[HSE06] ZrTaC, (110) film, about 9 Å thick (on the ordered crystal's own axes), with B for the outermost C: calculated band gap = 0.00 eV
[PBEsol] Fe8GaHf3 in No. 8, neutral hafnium-site vacancy (next to 12 Fe, 3 Ga and 1 Hf), 36-atom supercell: density of states within about 0.4 eV of the Fermi level = 0.928 states/eV per atom, spin polarisation near the Fermi level = -5.98 %, net spin moment of the cell = 35.65 μB, largest spin moment on one atom = 1.822 μB
[PBEsol] Pt2AuAg3 in P-3m1: bulk modulus = 181 GPa
[HSE06] AcGaF6 in R-3m: lattice constant a = 7.161 Å, lattice constant c = 6.960 Å
[r²SCAN+rVV10] AlMnTe4 in No. 10: density of states within about 0.2 eV of the Fermi level = 0.457 states/eV per atom, spin polarisation near the Fermi level = 21.10 %, largest spin moment on one atom = 3.518 μB
[r2SCAN] AuCrSe4 in No. 10, neutral gold on the selenium site (next to 2 Cr and 1 Se), 24-atom supercell, elemental reference states: defect formation energy = 1.35 eV
[TM] Mn4Ti3V in No. 123, neutral vanadium on the titanium site (site 1 of 2), 32-atom supercell (remark: doubtful: the average over energy may be far from the value at the Fermi level itself, and can even change the other way): density of states within about 0.4 eV of the Fermi level = 0.982 states/eV per atom
[MACE-MPA-0 (machine-learned potential)] Ca3Mg4Sr in No. 123: shear modulus (Hill average) = 14.78 GPa, Young's modulus (Hill average) = 36.72 GPa, elastic constant C11 = 49.05 GPa, elastic constant C12 = 3.03 GPa, elastic constant C13 = 18.87 GPa, elastic constant C33 = 34.02 GPa
[r²SCAN+rVV10] α-MoO3 in No. 62, germanium dopant on an oxygen site (site 1 of 3), dopant: Ge, 8.33% (remark: doubtful): net spin moment of the cell = 0.258 μB, largest spin moment on one atom = 0.099 μB
[PBEsol] CdCl3Fr in No. 221, neutral francium-site vacancy, 40-atom supercell: largest spin moment on one atom = 0.037 μB
[rSCAN] SrAgAl6 in P4/mmm, neutral Ag vacancy, 32-atom cell, from the pure elements (remark: doubtful: it includes the strain energy of another functional's geometry): defect formation energy = 1.21 eV
[SG4] GaY9Zn2 in No. 65: energy of formation = -0.21 eV/atom
[HSE06] CHfZr in No. 156, neutral zirconium-site vacancy, 27-atom supercell: density of states within about 0.4 eV of the Fermi level = 0.499 states/eV per atom
[r2SCAN] NiSi2Zr in No. 63, cobalt dopant on a nickel site, 1 out of 8: density of states within about 0.4 eV of the Fermi level = 0.239 states/eV per atom
[GAM] Ni2ScZr in No. 225, (110) facet, t_film = 11.1 Å: density of states within about 0.2 eV of the Fermi level = 0.967 states/eV per atom
[r²SCAN+D3(BJ)] Bi2NTi6 in No. 164, neutral hydrogen in an interstitial position, 27-atom supercell, elemental reference states: defect formation energy = -0.87 eV
[PBEsol] Mg2S2SeZn in No. 36: energy of formation = -1.15 eV/atom
[DD-r²SCANH] Al2SrTe4 in No. 66, antimony dopant on a tellurium site (site 2 of 2), 1 out of 24 (remark: doubtful): calculated widest gap near the Fermi level = 1.193 eV
[PBEsol] SrCu3 in C2/m, neutral N interstitial, 36-atom cell: density of states within about 0.4 eV of the Fermi level = 0.428 states/eV per atom
[EV93] BMgO3Rb in No. 198, neutral native boron interstitial, 24-atom supercell: net spin moment of the cell = 1 μB, largest spin moment on one atom = 0.126 μB, median energy of the optical transitions = 11.52 eV
[HSE06] cation-ordered rock salt Li3NbO4, yttrium dopant on a niobium site, 1 out of 4: calculated widest gap near the Fermi level = 3.811 eV, calculated gap between filled and empty levels = 0.682 eV, net spin moment of the cell = 2 μB, largest spin moment on one atom = 0.575 μB
[rVV10] Br4InOTa in No. 5: lowest optical phonon at the zone centre (negative if imaginary) = 19.48 cm⁻¹
[PBEsol] CaAlAsO in P63mc, (11-20) surface, 9.7 Å film: calculated band gap = 2.15 eV
[HSE06] Ag2Rb2Se2Te2Zr in No. 5: calculated widest gap near the Fermi level = 2.439 eV, calculated gap between filled and empty levels = 2.439 eV
[PBEsol] GeSi2Sn2 in No. 12, phosphorus dopant on a germanium site, 1 out of 6: substitution energy = 0.18 eV
[HSE06] O4SiZn2 in No. 122, manganese dopant on a zinc site, 1 out of 12: substitution energy = -0.78 eV
[LDA] cubic InN, sodium dopant on an indium site, 1 out of 16 (remark: doubtful): substitution energy = 3.35 eV
[r²SCAN+D3(BJ)-ATM] Ca3O6Ru in No. 148, neutral copper in an interstitial position, 40-atom supercell: net spin moment of the cell = 9 μB, largest spin moment on one atom = 1.570 μB
[PBEsol] Ge2MoSi2W in No. 123, neutral molybdenum-site vacancy, 24-atom supercell: density of states within about 0.4 eV of the Fermi level = 0.244 states/eV per atom
[MACE-MPA-0+D3(BJ) (machine-learned potential)] BiInPt2Ti2 in No. 122: volume = 20.2 Å³/atom
[r2SCAN] PbS6SnSr4 in No. 5: energy of formation = -1.82 eV/atom
[PBEsol] CrMn3Ta2 in No. 166: elastic constant C13 = 182.6 GPa, elastic constant C33 = 389.7 GPa, elastic constant C44 = 80.88 GPa, largest spin moment on one atom = 0.872 μB, Poisson's ratio (Hill average) = 0.337